First-principles data

With r2SCAN, we obtain for Zn substituting for Ru at the Σ3 (111)[1-10] symmetric tilt grain boundary in CsCl-type RuAl (one solute atom per 0.62 nm²) (remark: not checked against measurements) a ΔE_seg for the lowest-energy segregation site, bulk RuAl substitutional reference (negative = attractive) of -0.08 eV.